DFT results

DFT (PBEsol) run on orthorhombic bismuth metasilicate [Cmc2₁, no. 36], ε_[100] = -1%, uniaxial finished: volume = 14 Å³ per atom
PET-OMAD-S (machine-learned potential) run on InAl4N2As3 [I-4m2] finished: volume = 18 Å³ per atom
HSE06 hybrid DFT run on orthorhombic Ga1 Pd1 Sc1 [Cmcm, no. 63] finished: density of states within about 0.2 eV of the Fermi level = 0.271 states/eV per atom
SevenNet-0 (machine-learned potential) run on WMoRu5Ir [Amm2] finished: formation energy = -0.2 eV per atom
r2SCAN meta-GGA run on trigonal Al1 In2 N3 [P-3m1, no. 164], biaxial ε∥ = -1.6%, (0001) plane finished: lattice constant a = 3.100 Å, lattice constant c = 7.861 Å, density = 7.580 g/cm³, mean distance to the nearest neighbour = 2.184 Å, shortest distance from In to its first shell of neighbours = 2.267 Å, longest distance from In to its first shell of neighbours = 2.296 Å
DFT-LDA run on hexagonal LaSeF (lanthanum fluoride selenide) [P-6m2, no. 187] finished: volume = 20 Å³ per atom
HSEsol+SOC run on monoclinic Ag2 As1 Ge4 Sb5 [Cm, no. 8] finished: calculated band gap = 0.0 eV
DFT (PBEsol) run on RhPt2Mg3 [P4/mmm] finished: density of states within about 0.2 eV of the Fermi level = 0.258 states/eV per atom
r2SCAN meta-GGA run on Al4PAsSb2 [R3m] finished: volume = 25 Å³ per atom
mBJ run on tetragonal Cd1 Hg1 Se2 [P-4m2, no. 115] finished: calculated band gap = 0.9 eV
evGW0@r2SCAN run on orthorhombic As1 Cs4 P3 Zn4 [Imm2, no. 44] finished: calculated band gap = 1.1 eV
PBEsol+DMFT run on Ni6HfAl [P-6m2] finished: calculated band gap = 0.0 eV
TPSS run on rhombohedral Al1 Bi1 La1 O6 Sc1 [R3, no. 146] finished: calculated smallest direct gap = 2.931 eV
HSE06 hybrid DFT run on tetragonal Ca1 O4 Ru1 [I4₁/a, no. 88], biaxial ε∥ = +0.5%, (001) plane finished: magnetic moment = 0.0 μB per atom
PET-OMat-S (machine-learned potential) run on tetragonal Au2 Rh1 Sc1 [P4/mmm, no. 123] finished: formation energy = -0.7 eV per atom
vdW-DF3-opt2 run on trigonal Al2 Co2 Si1 [P-3m1, no. 164], ε_[0001] = +1%, uniaxial finished: density of states within about 0.2 eV of the Fermi level = 0.600 states/eV per atom, energy relative to the unstrained cell = 0.754 meV/atom, uniaxial stress, positive in tension = 2.471 GPa